First-principles data

[r2SCAN] Cs4Tl2O(01-12) surface in R-3m: surface energy per unit area = 0.10 J/m²
[Meep, on r2SCAN] U2Ir3Ga in P6_3/mmc: WGP ER (λ = 248 nm) = 29.4 dB, wire-grid transmission for the passed polarisation at 248 nm = 48 %